Computed values

Task: estimate the r2SCAN meta-GGA result for tetragonal BeSiO3 (space group I-42d).
Answer: average volume per atom 10.2 Å³/atom

Q: What does r2SCAN meta-GGA give for tetragonal LaYbAlO4 (space group I4mm)?
A: The average volume per atom is 12.1 Å³/atom.